r2SCAN+rVV10 predicts that a neutral B interstitial in Y3PdIn2Al3 (P31m) (27-atom cell, from the pure elements) has a formation enthalpy of 1.48 eV.
PBEsol predicts that a neutral vacancy on the La sublattice (VLa) (6-fold site) in La₈Ir₃RhAu₃ (R3̄m) (30-atom host supercell, chemical potentials taken from the elemental phases) has a formation enthalpy of 2.94 eV.
LDA gives a neutral Ga-on-Zr antisite (site 1 of 2) in Zr6GaAl (P-6m2) (48-atom cell, from the pure elements) (remark: doubtful: it includes the strain energy of another functional's geometry) a formation enthalpy of -0.06 eV.
r2SCAN+rVV10 gives a neutral vacancy on the Ti sublattice (VTi) (next to 12 Fe, 1 Pt and 3 Ti) in Ti₃Fe₈Pt (P3m1) (36-atom host supercell, chemical potentials taken from the elemental phases) (remark: doubtful: it includes the strain energy of another functional's geometry) a formation enthalpy of 4.06 eV.
PET-OMat-S (machine-learned potential) predicts that neutral Mo on the W site (MoW) (site 2 of 2) in TiW₂MoAl₁₂ (Pmm2) (32-atom host supercell, chemical potentials taken from the elemental phases) has a formation enthalpy of -0.60 eV.
r2SCAN gives a neutral O vacancy (next to 1 Mg, 2 Sn and 1 Zn) in Mg2SnZnO4 (Pm) (32-atom cell, from the pure elements) a formation enthalpy of 4.18 eV.
LDA gives neutral In on the P site (InP) (site 1 of 7) in In₃Ga₅P₇As (Pmm2) (32-atom host supercell, chemical potentials taken from the elemental phases) (remark: doubtful: it includes the strain energy of another functional's geometry) a formation enthalpy of 2.26 eV.
PET-OMat-S (machine-learned potential) predicts that a neutral vacancy on the Ni sublattice (VNi) in NbNiSn (P6₃/mmc) (36-atom host supercell, chemical potentials taken from the elemental phases) has a formation enthalpy of 0.85 eV.
PET-OMat-S (machine-learned potential) gives a neutral He interstitial defect (Heᵢ) in copper selenate (C2/c) (36-atom host supercell, chemical potentials taken from the elemental phases) a formation enthalpy of 0.21 eV.
r2SCAN+rVV10 predicts that a neutral vacancy on the F sublattice (VF) (site 2 of 2) in PdO₂F₂ (P1̄) (30-atom host supercell, chemical potentials taken from the elemental phases) has a formation enthalpy of 3.15 eV.
PET-MAD-S 1.6 (machine-learned potential) gives neutral Sn on the Cd site (SnCd) in rhombohedral cadmium metastannate (40-atom host supercell, chemical potentials taken from the elemental phases) a formation enthalpy of 0.78 eV.
vdW-DF-cx gives a neutral Al-on-Y antisite (next to 16 Al) in Y2CuAl7 (P4mm) (30-atom cell, from the pure elements) (remark: doubtful: it includes the strain energy of another functional's geometry) a formation enthalpy of 2.94 eV.
r2SCAN predicts that a neutral B interstitial defect (Bᵢ) in Y₂NiSi₃ (P6/mmm) (24-atom host supercell, chemical potentials taken from the elemental phases) has a formation enthalpy of 1.29 eV.
PBEsol gives a neutral N self-interstitial (Nᵢ) in In₃GaAl₃N₇ (Cm) (42-atom host supercell, chemical potentials taken from the elemental phases) a formation enthalpy of 3.61 eV.
optB86b-vdW gives neutral Y on the Au site (YAu) in Y₂Rh₃Au (R3̄m) (24-atom host supercell, chemical potentials taken from the elemental phases) (remark: doubtful: it includes the strain energy of another functional's geometry) a formation enthalpy of 0.98 eV.
MACE-MPA-0+D3(BJ) (machine-learned potential) gives neutral Na on the Rb site (NaRb) in Rb₂NaAsF₆ (Fm3̄m) (40-atom host supercell, chemical potentials taken from the elemental phases) a formation enthalpy of 0.69 eV.
SevenNet-l3i5 (machine-learned potential) gives a neutral W interstitial in W4C3 (R-3m) (28-atom cell, C-rich) a formation enthalpy of 8.93 eV.
SevenNet-l3i5 (machine-learned potential) predicts that a neutral Al-on-Sb antisite (next to 3 Al and 1 Ga) in GaAl4PSb4 (Cm) (30-atom cell, from the pure elements) has a formation enthalpy of 1.42 eV.
vdW-DF3-opt2 predicts that a neutral Ti self-interstitial (Tiᵢ) in NbTi₃O₈ (Pmm2) (24-atom host supercell, chemical potentials taken from the elemental phases) (remark: doubtful: it includes the strain energy of another functional's geometry) has a formation enthalpy of 1.44 eV.
PET-OMAD-S (machine-learned potential) gives a neutral vacancy on the Sr sublattice (VSr) (7-fold site) in Sr₈In₂P (P1̄) (33-atom host supercell, chemical potentials taken from the elemental phases) a formation enthalpy of 1.25 eV.
PBEsol predicts that a neutral vacancy on the As sublattice (VAs) (site 3 of 8) in Ga₃Al₅As₈ (Pm) (32-atom host supercell, chemical potentials taken from the elemental phases) has a formation enthalpy of 3.72 eV.
HSE06 gives a neutral vacancy on the C sublattice (VC) (site 2 of 3) in Ti₅TaC₅ (P1̄) (33-atom host supercell, chemical potentials taken from the elemental phases) (remark: doubtful: it includes the strain energy of another functional's geometry) a formation enthalpy of 2.38 eV.
LDA predicts that a neutral vacancy on the Sc sublattice (VSc) (site 2 of 5) in Sc₅Te₂ (Cmcm) (28-atom supercell, Sc-rich conditions) (remark: doubtful: it includes the strain energy of another functional's geometry) has a formation enthalpy of 0.98 eV.
HSE06 gives a neutral vacancy on the Pd sublattice (VPd) in Rh₂Pd (P3̄m1) (27-atom supercell, Pd-rich conditions) (remark: doubtful: it includes the strain energy of another functional's geometry) a formation enthalpy of 1.43 eV.